First-principles data

decomposition of surface-bound MoO2 to surface-bound MoO and oxygen adatom on Mo(321) | r2SCAN+rVV10//rev-vdW-DF2 (remark: the same calculation in rev-vdW-DF2 missed its lab check) | activation barrier from the adsorbed reactant 0.96 eV